DFT results

When NiZnYGe2 in I-4m2 is calculated with PBEsol, the density of states within about 0.2 eV of the Fermi level is 0.224 states/eV per atom, the shear modulus (Hill average) is 56.72 GPa, the Young's modulus (Hill average) is 145.9 GPa, the elastic constant C11 is 185.5 GPa, the elastic constant C12 is 64.55 GPa and the elastic constant C13 is 81.46 GPa.
When the (0 1 0) face of Ga2PdY in Cmcm (film thickness 15.0 Å) is calculated with r²SCAN+D3(BJ), the density of states within about 0.2 eV of the Fermi level is 0.442 states/eV per atom.
We ran r²SCAN-L on the (0 1 0) face of Sc6As5Se in C2/m (film thickness 11.5 Å) and found that its density of states within about 0.2 eV of the Fermi level is 0.349 states/eV per atom.
When ScZrZn2 in Fm-3m is calculated with r2SCAN, the density of states within about 0.2 eV of the Fermi level is 0.830 states/eV per atom and the mean Fermi velocity is 2.713 10⁵ m/s.
When the (0 0 1) face of RhTi2 in I4/mmm (film thickness 19.4 Å) is calculated with WC, the density of states within about 0.2 eV of the Fermi level is 1.067 states/eV per atom.
When the (1 1 0) face of Ru5TiSi4 in P4/mmm (film thickness 6.2 Å) is calculated with r²SCAN+SOC, the density of states within about 0.2 eV of the Fermi level is 0.559 states/eV per atom.
When the (001) surface of LaFeAl4 in Pmma (20.7 Å film) is calculated with r2SCAN, the density of states within about 0.2 eV of the Fermi level is 0.610 states/eV per atom.
When the (0 1 0) face of Ga2Ta4N in Pbam (film thickness 14.7 Å) is calculated with HSEsol+SOC, the density of states within about 0.2 eV of the Fermi level is 0.377 states/eV per atom.
We ran PBEsol on the (10-11) face of Ca4S3 in R-3m (film thickness 10.2 Å) and found that its density of states within about 0.2 eV of the Fermi level is 0.382 states/eV per atom.
When the (11-20) face of Ti4C2GeSn in P-6m2 (film thickness 6.2 Å) is calculated with vdW-DF, the density of states within about 0.2 eV of the Fermi level is 0.772 states/eV per atom.
We ran BEEF-vdW on the (1 0 0) face of CuPd7P2 in I4/mmm (film thickness 5.8 Å) (remark: doubtful) and found that its density of states within about 0.2 eV of the Fermi level is 0.394 states/eV per atom.
We ran r²SCAN+rVV10 on the (1 0 0) face of Ni7As2Te in I4/mmm (film thickness 7.6 Å) and found that its density of states within about 0.2 eV of the Fermi level is 0.739 states/eV per atom.